Simulation summary

Ni2AuZn (Cmmm) by LAK (remark: doubtful: the average over energy may be far from the value at the Fermi level itself, and can even change the other way) -> near-Fermi-level density of states (DOS, window half-width ≈ 0.2 eV) 0.614 states/eV per atom